DFT-r2SCAN gives BaGa2Te4 (space group Cccm) a net magnetic moment of 0.00 μB per atom.

DFT-r2SCAN predicts that Ta5W2Re2Sn (space group R-3m) has a shear modulus of 101 GPa and a Young's modulus of 268 GPa.

DFT-r2SCAN gives LiYS₂ (space group Cm) a formation energy of -2.09 eV per atom.

r²SCAN+rVV10 predicts that Cu₄SiS₄ (space group P4̄3m) has a volume of 16.0 Å³ per atom.

r²SCAN+rVV10 predicts that CaFeO₂Br (space group P4/nmm) has a density of 4.11 g/cm³ and a cohesive energy of 4.92 eV/atom.

DFT-r2SCAN predicts that strontium dibromide (space group Pnma) has a formation energy of -2.42 eV per atom. In experiments on SrBr2 (P4/n), the formation enthalpy is -171 kcal/mol, or -2.472 eV/atom (298 K).

DFT-HSE06 predicts that SiHF3 (space group R3m) has a calculated least direct gap of 10.32 eV.

r²SCANh predicts that Sr2YSbO6 (space group Fm-3m) has a calculated least direct gap of 5.54 eV, a density of 5.63 g/cm³ and an energy above competing phases of 47 meV/atom.